Simulation summary

Formula  Case  Method  Remark  Result
NH2-terminated α-cristobalite SiO2(101) at 4.9 NH2 nm⁻²  etch step (*O)3SiF + HCl(g) → (*O)2SiClF + *OH (HCl breaking the Si-O back bond), in-plane cell area of 1.63 nm²  transition-state theory on HSE06-D3(BJ)//r2SCAN+rVV10  r2SCAN+rVV10 missed its lab check on barriers; a proton is already shared or passed in the adsorbed state; the surface is metastable, as it has a lower form  log10 of the rate constant of crossing the barrier in s⁻¹ (from the adsorbed state, 25 °C) -18.3; log10 of the rate constant of crossing the barrier in s⁻¹ (from the adsorbed state, 250 °C) -5.0; log10 of the rate constant of crossing the barrier in s⁻¹ (from the adsorbed state, 600 °C) 2.2
clean In0.25Ga0.75N(10-10)  reaction Ga(CH3)3(g) → Ga(CH3)2* + CH3* (dissociative adsorption; Ga(CH3)2 goes to the N atom and CH3 to the Ga atom) at two bonded surface atoms (bare Ga and bare N), 1.39 nm² cell  transition-state theory on ωB97M-V//r2SCAN+rVV10  r2SCAN+rVV10 missed its lab check on barriers; a barrierless path may exist; one random arrangement of the alloy; the saddle may be that of another motion  log10 of the rate constant of crossing the barrier in s⁻¹ (from the adsorbed state, 700 °C) 12.4; log10 of the rate constant of crossing the barrier in s⁻¹ (from the adsorbed state, 900 °C) 12.4; log10 of the rate constant of crossing the barrier in s⁻¹ (from the adsorbed state, 1100 °C) 12.4